Calculated properties

Q: What does r2SCAN+rVV10 give for the etch step (*C)3Si(OH) + HF(g) + HF(g) → (*C)3SiF + HF(g) + H2O(g) (HF replacing OH, with a second HF as the proton's relay) on 4H-SiC(0001), with one OH on each top Si atom (0.98 nm² cell) (remark: on the hexagonally stacked one of this polytype's two terraces)?
A: The zero-point correction to the activation barrier (from the adsorbed state) is -0.02 eV, the zero-point correction to the transition-state energy (relative to the separated reactants) is 0.14 eV, the zero-point correction to the co-adsorption energy of both molecules before reaction is 0.15 eV and the zero-point correction to the reaction energy (from the separated reactants to the separated products) is 0.00 eV.

Q: What does RPBE//rev-vdW-DF2 give for the reaction Rh(C2H4)2(Cp)* + O* → Rh(C2H4)2* + cyclo[CH(O)CHCHCHCH]* on Rh(111) (remark: the barrier may be too low, as DFT didn't follow the whole path; a lower minimum lies just before the saddle; only an estimate, as no saddle converged)?
A: The activation barrier from the separately adsorbed reactants is 1.56 eV.

Q: What does B2GP-PLYP-D3(BJ)//ωB97X-D3(BJ) give for the gas-phase dissociative electron attachment e⁻ + CHF2CN → CHF2⁻ + CN (parent molecule: difluoroacetonitrile) (remark: not checked against measurements)?
A: The thermochemical threshold energy at 0 K is 4.31 eV.

Q: What does LAK on r2SCAN geometries give for a Ga atom (bonded to 4 O; 3.40 Å from the defect) at an O vacancy (charge +2; the missing O was bonded to 1 In, 1 Ga and 2 Zn; nearest metals Zn at 2.4 Å, Zn at 2.4 Å, Ga at 2.6 Å, Zn at 3.3 Å and Ga at 3.4 Å) in amorphous In-Ga-Zn oxide (In:Ga:Zn = 1:1:2) (remark: such values missed their lab check; a learned potential made the glass; includes a lasting rearrangement of the glass)?
A: The quadrupole coupling C_Q of ⁷¹Ga is 36.1 MHz.

Q: What does rev-vdW-DF2 give for the C–C scission step star-C4* → CCC* + C* on the Ir (211) facet (star-C4: three bare carbon atoms around a fourth) (remark: not checked against measurements; the surface itself rearranges)?
A: The reaction energy (each species adsorbed separately) is -0.87 eV.

Q: What does r2SCAN give for an O atom (bonded to 2 Ga and 1 Zn; 2.88 Å from the defect) at an O vacancy holding one H (charge -1; as H on metal; the missing O was bonded to 3 In and 1 Ga; nearest metals Ga at 2.0 Å, In at 2.3 Å, In at 2.3 Å, In at 2.8 Å and Zn at 3.5 Å) in amorphous In-Ga-Zn oxide (In:Ga:Zn = 3:2:1) (remark: not checked against measurements; a learned potential made the glass; it may ionize in a larger cell; metals trap two of the electrons, and in HSE06 such forms are almost never as stable as charge +1; includes a lasting rearrangement of the glass; without the cell's charged background, about 0.2 eV higher per unit of positive charge; with the core hole its sign may differ)?
A: The initial-state O 1s binding-energy shift (relative to its element's mean in the defect-free film) is -0.35 eV and the initial-state O 1s binding-energy shift (relative to the same atom without the defect) is 0.03 eV.

Task: estimate the r2SCAN+rVV10 result for polar orthorhombic (Pca21) ZrO₂ with Sr on 6.25% of the cation sites and compensating vacancies on 3.12% of the O sites ((001) film at -2% biaxial strain, one quasi-random Zr30Sr2O62 cell, single domain, axis 1 the long one and 3 along the polarization as counted from fluorite).
Answer: clamped-ion elastic constant C33 412 GPa

Task: estimate the harmonic transition-state theory on r2SCAN+rVV10//rev-vdW-DF2 result for the reaction SiI3OC(CH3)(CHC(CH3)(O))* → SiI2OC(CH3)(CHC(CH3)(O))* + I* on Co/Si-terminated CoSi(100) (remark: the same calculation in rev-vdW-DF2 missed its lab check on barriers; a lower, chelated state may have been missed; the slab's lower magnetic state isn't used).
Answer: log10 of the forward rate constant in s⁻¹ (200 °C) 9.4, log10 of the forward rate constant in s⁻¹ (300 °C) 10.1 and log10 of the forward rate constant in s⁻¹ (400 °C) 10.6

Q: What does HSE06 ΔSCF on r2SCAN geometries give for a Mg–C defect pair (Mg_Si–C_Si) in beta-trisilicon tetranitride (charge 0, atom: C with 3 N at 1.32 to 1.42 Å, part of the defect) (remark: such values missed their lab check)?
A: The core-level C 1s binding-energy shift (relative to C on Si's site at charge 0) is -0.91 eV.

Task: estimate the harmonic transition-state theory on RPBE//rev-vdW-DF2 result for the dissociation step *SiH₂CH₃ → *CH₃ + *SiH₂ on the (111) facet of NiSi terminated by both Ni and Si.
Answer: log10 of the forward rate constant in s⁻¹ (200 °C) 1.4, log10 of the forward rate constant in s⁻¹ (300 °C) 3.3, log10 of the forward rate constant in s⁻¹ (400 °C) 4.6 and log10 of the backward rate constant in s⁻¹ (300 °C, per site at unit coverages) 0.3

Task: estimate the LAK on r2SCAN geometries result for an In atom (neighbours O at 2.04, 2.12, 2.12, 2.14 and 2.29 Å; nearest metal Zn at 2.97 Å; 4.86 Å from the defect) at an O vacancy (charge +1; the missing O was bonded to 3 In and 1 Ga; nearest metals In at 2.1 Å, In at 2.3 Å, Ga at 2.3 Å, In at 2.5 Å and Ga at 3.4 Å) in amorphous InGaZnO4 (remark: a learned potential made the glass; it may ionize in a larger cell; this form is never the stable one in HSE06).
Answer: net s spin on the atom (in its PAW sphere) 0.006 electrons, net p spin on the atom (in its PAW sphere) 0.001 electrons and net d spin on the atom (in its PAW sphere) 0.000 electrons

Task: estimate the CCSD(T)//ωB97X-D3(BJ) result for gas-phase negative ion formation via e⁻ + MoSCl₂ → MoCl₂⁻ + S (remark: not checked against measurements; a large triples correction).
Answer: thermochemical threshold energy at 0 K 2.23 eV

Q: What does r2SCAN give for LuNi₂Si₂ [I4/mmm] (remark: not checked against measurements)?
A: The squared Drude plasma energy (along a) is 21.7 eV² and the squared Drude plasma energy (along c) is 38.2 eV².

Task: estimate the rev-vdW-DF2//r2SCAN+rVV10 result for the reaction SiH2Cl2(g) → SiHCl2* + H* (dissociative adsorption; SiHCl2 goes to the Si atom and H to the Ga atom) at the two atoms of one dimer (bare Si and bare Ga) on bare Si(001)-2×1 surface (2.36 nm² cell) (remark: r2SCAN+rVV10 missed its lab check on barriers).
Answer: activation barrier (from the adsorbed state) 0.68 eV, transition-state energy (relative to the separated reactants) 0.21 eV, reverse barrier 1.58 eV and overall barrier (largest rise from any state to a later one) 0.68 eV

Task: estimate the rev-vdW-DF2//r2SCAN+rVV10 result for the etch reaction SnF4(s) + 4 Hhfac(g) → Sn(hfac)4(g) + 4 HF(g) of SnF₄ bulk [I4/mmm] (remark: only r2SCAN+rVV10 has a lab check's verdict).
Answer: overall reaction energy per atom removed 1.43 eV

Task: estimate the ωB97M-V//ωB97X-D3(BJ) result for dissociative electron attachment to gas-phase BH₂F yielding H⁻ and BHF (remark: not checked against measurements).
Answer: thermochemical threshold energy at 0 K 3.72 eV

Task: estimate the transition-state theory on optB88-vdW//r2SCAN+rVV10 result for bis(cyclopentadienyl)dimethylhafnium adsorbed on a full inhibitor layer of (dimethylamino)trimethylsilane (bound by SiMe3(NMe2) + H* → SiC3H9* + C2H7N; 2.5 per nm²), less one molecule per cell, on OH-terminated amorphous HfO₂ (6.7 OH nm⁻²) (1.19 nm² cell) (remark: not checked against measurements; one patch of a glass that a learned potential made; with estimated vibrations).
Answer: Arrhenius activation energy of molecular desorption (250 °C) 1.17 eV, log10 of the rate constant of molecular desorption in s⁻¹ (150 °C) 3.9, log10 of the rate constant of molecular desorption in s⁻¹ (250 °C) 6.6 and log10 of the rate constant of molecular desorption in s⁻¹ (350 °C) 8.3

Task: estimate the LC-ωPBE-D3(BJ)/SMD//B3LYP-D4 with no outer waters result for the aqueous conversion of [Cu(CH4N2O)(H2O)5]²⁺ (octahedral, doublet, ligand bound by 1 carbonyl O) to [Cu(CH4N2O)(H2O)4]²⁺ (square pyramidal, doublet, ligand bound by 1 carbonyl O) (balanced by liquid water; ligand, in any protonation state: urea) (remark: not checked against measurements).
Answer: standard Gibbs energy change at 25 °C 1.5 kJ/mol

Task: estimate the ωB97M-V/SMD//B3LYP-D4 result for the combined attack of HF and H₃O⁺ on a Si(OSiH₃)(OH)₂-OSiH₃ cluster representing SiO₂ with Si–O bond rupture in aqueous medium (3 further explicit waters, etchant at 1 mol/L, its parts already together, associative path) (remark: this method missed its lab check).
Answer: Gibbs energy barrier at 25 °C (largest rise from the reactants or any minimum reached first) 67.7 kJ/mol and log10 of the Eyring rate per bond in s⁻¹ (25 °C, 1 mol/L of preassociated etchant) 0.9

Task: estimate the rev-vdW-DF2//r2SCAN+rVV10 result for the reaction Ru(EtCp)(NC4H4) → Ru(NC4H4)* + EtCp* (Ru(EtCp)(NC4H4) = (ethylcyclopentadienyl)(pyrrolyl)ruthenium) on bare Cu(111) surface (0.88 nm² cell) (remark: r2SCAN+rVV10 missed its lab check on barriers; crowded by its periodic images; the saddle may be that of another motion).
Answer: transition-state energy (relative to the separated reactants) 1.19 eV

Q: What does r2SCAN+rVV10 give for a •C≡C3 dangling-bond defect centered on a top-layer Si site near the SiO₂/4H-SiC{0001} interface (model 4) (0.9 Å into the 4H-SiC from interface 1, the Si face, (0001), of 4H-SiC against SiO2, total charge 0, reaction: C• + H2S → C-SH + H) (remark: one path at one site in one model; the released atom ends up bonded, not free; not checked against measurements)?
A: The forward barrier is 1.00 eV, the reverse barrier is 2.27 eV and the reaction energy (final less initial state) is -1.27 eV.

Task: estimate the optB88-vdW//r2SCAN+rVV10 result for GeH4 adsorbed on amorphous SiO2 with 4.1 OH per nm² (1.45 nm² cell) (remark: not checked against measurements; one patch of a glass that a learned potential made; the reference surface relaxed to a lower form; the slab has a lower form).
Answer: molecular adsorption energy (negative if bound) -0.42 eV

Task: estimate the ωB97X-D3(BJ) result for the gas-phase oxidative addition IrCp(CO) + H2 → IrH2Cp(CO).
Answer: reaction entropy at 298 K and 1 bar -138.4 J/(mol K) and zero-point contribution to the reaction enthalpy 21.3 kJ/mol

Q: What does rev-vdW-DF2 give for the reaction Ru(tmm)(CO)3* → Ru(CH2C(CH)CH2)(CO)3* + H* on Ru(0001) precovered with 3.8 NH per nm² (1.59 nm² cell, tmm: trimethylenemethane)?
A: The C-H distance in the transition state (breaking bond) is 1.57 Å, the magnitude of the transition state's imaginary frequency (rigid slab) is 786 cm-1, the net Bader charge on the adsorbate in the transition state is -1.20 e and the zero-point correction to the forward barrier is -0.15 eV.